- WMo2 (#164), +2.4% [0001] uniaxial strain: r2SCAN meta-GGA calculated E_gap 0.0 eV
- GaAl5N3As3 (P3m1): DFT (PBEsol) density of states within about 0.4 eV of the Fermi energy 0.111 states/eV per atom, Voigt–Reuss–Hill shear modulus 44.82 GPa, Hill-averaged Young's modulus 117.4 GPa, stiffness matrix element C11 156.1 GPa, stiffness matrix element C12 68.78 GPa, stiffness matrix element C13 72.23 GPa
- ordered HgS0.5Se0.5 (#186): DFT (PBE) (remark: doubtful) Voigt–Reuss–Hill shear modulus 14.09 GPa, Hill-averaged Young's modulus 38.31 GPa, stiffness matrix element C11 65.10 GPa, stiffness matrix element C12 39.74 GPa, stiffness matrix element C13 30.89 GPa, stiffness matrix element C33 76.93 GPa
- AlPN2, 2D form, +1.6% equibiaxial in-plane strain: r2SCAN meta-GGA electron affinity χ 4.3 eV
- WSiC2 (#186), (10-10)-plane biaxial strain: -1.2%: DFT (PBE) lattice parameter c 11.15 Å, density 8.438 g/cm³, average nearest-neighbor distance ⟨d_NN⟩ 1.929 Å, shortest Si–neighbor distance in the first coordination shell 1.873 Å, first-shell Si bond distance (max.) 1.941 Å, lattice strain perpendicular to the (10-10) planes 0.895 %
- V2Ti2CN (#6): DFT (PBE) density 5.285 g/cm³, average nearest-neighbor distance ⟨d_NN⟩ 2.030 Å, a-axis lattice constant 4.746 Å, b-axis length 2.974 Å, lattice parameter c 4.978 Å, β (conventional cell) 90.22 deg
- ordered MgSe0.5Te0.5 (#31): DFT (PBEsol) electron band mass 0.18 m₀
- ordered BeSe0.25S0.75 (#215): DFT (PBEsol) lowest q = 0 optical phonon frequency ν_opt (minus sign if imaginary) 176.5 cm⁻¹, ε_∞ (isotropic average) 5.589, directionally averaged long-wavelength refractive index 2.364, birefringence (n_e − n_o) 0.000
- antiperovskite ZnCo3C, ISPIN = 1: DFT (PBE) (remark: doubtful: it includes the strain energy of another functional's geometry) energy relative to the ferromagnetically initialized state 14.79 meV per Co atom
- RbF (#225), -1% [110] uniaxial strain: DFT-LDA calculated minimum direct band gap 5.915 eV; vs experiment: unstrained RbF (Fm-3m): band gap = 10.4 eV
- 39R-SiC (#160), +2.25% [0001] uniaxial strain: r²SCAN+rVV10 hole effective mass m_h* harmonically averaged over directions 0.675 m₀; vs experiment: unstrained SiC (6H, P63mc): hole mass = 1 m_e
- Hf5SiN8 (#166): MACE-MPA-0+D3(BJ) (machine-learned potential) Voigt–Reuss–Hill shear modulus 89.84 GPa, Hill-averaged Young's modulus 236.9 GPa, stiffness matrix element C11 366.8 GPa, stiffness matrix element C12 180.4 GPa, stiffness matrix element C13 131.0 GPa, stiffness matrix element C33 344.1 GPa